Simulation summary

formula & case & functional & remark & C_Q(¹⁷O) [MHz] \\
\hline
underdense amorphous InGaZnO₄ of density 4.75 g/cm³ & O atom (bonded to 2 In and 2 Zn at 2.00 to 2.15 Å), pristine structure from quench run 6 & LAK on r²SCAN geometries & such values missed their lab check; a learned potential made the glass & -2.67 \\